rev-vdW-DF2 gives CH<sub>2</sub>N on the (0001) surface of ruthenium (remark: this method missed its lab check) a formation energy taking CH<sub>4</sub>(g), NH<sub>3</sub>(g) and H<sub>2</sub>(g) as reference states of 0.42 eV. rev-vdW-DF2 gives Zn(C<sub>2</sub>H<sub>5</sub>) on the (110) surface of molybdenum (remark: this method missed its lab check) an E<sub>f</sub> [reference phases: Zn(s), CH<sub>4</sub>(g), H<sub>2</sub>(g)] of 0.81 eV. HSE06 gives N_O in low-density a-InGaZnO<sub>4</sub> (5.24 g/cm³) (on the site of the oxygen atom that had bonds of 1.82, 1.90 and 2.11 Å to Ga, Zn and In, E<sub>F</sub> at the bottom of the conduction band, with respect to ½N<sub>2</sub> and ½O<sub>2</sub>) (remark: a learned potential made the glass; not checked against measurements, and a related check on crystals missed; one site in one model) an energy of formation for charge state +1 of 6.21 eV.